First-principles data

B3LYP gives MgB2O4 in I4/m, no. 87 a calculated smallest valence-to-conduction band gap at the same k-point of 6.613 eV.